Computed values

1. Pt–InP(110) junction with 2 ML of MgSe inserted at the interface: PBEsol log₁₀(midgap DOS) 13.32 per eV and cm², separation work 1.24 J m⁻²
2. Cs2Zn3S4 (Ibam, No. 72): r2SCAN volumetric mass density 4.23 g cm⁻³, decomposition energy (negative if stable) -35 meV atom⁻¹, cohesive energy per atom 3.13 eV atom⁻¹ [lab value: density = 4.22 g/cm³ (Cs2Mn3S4 type, directly measured density)]
3. AgMo6S8 (R-3): r2SCAN magnetic moment 0.00 μ_B/atom
4. B2CN2 (R3m): r2SCAN average volume per atom 5.9 Å^3/atom
5. CdBr (P-3m1, No. 164): r²SCAN+rVV10 average volume per atom 30.5 Å^3/atom
6. lone Ti in Y2O3 at Δμ(O) = −3.3 eV: VASP (HSE06 single points, Freysoldt) relaxation energy for the first trapped electron 1.00 eV, first-electron optical trap depth 3.00 eV, binding energy 0.000 eV
7. ScAs2Te2 (R-3m): r²SCAN+rVV10 formation energy -0.63 eV atom⁻¹
8. CsPt2 (100) (Fd-3m, No. 227), same facet, different termination: PBE surface energy γ 0.41 J m⁻²
9. Rb2CaHf8N12 (C2/m, No. 12): r2SCAN average volume per atom 14.7 Å^3/atom
10. LiPt3 (Pm-3m): PBE average volume per atom 14.6 Å^3/atom
11. LaRuGe3 (112) (I4mm, No. 107): r2SCAN surface energy γ 1.21 J m⁻²
12. beryllium molybdate (BeMoO4) (I-4, No. 82): r2SCAN average volume per atom 19.2 Å^3/atom
13. YBiO2Br2 (P21/m): HSE06 calculated E_gap 4.58 eV
14. tungsten aluminum boride MAB phase (170): r2SCAN surface energy γ 2.17 J m⁻²
15. Tl2C2O5 (C2/c, No. 15): r²SCAN+rVV10 formation energy -1.25 eV atom⁻¹
16. K4NaAlO4 (Pban, No. 50): r2SCAN average volume per atom 17.3 Å^3/atom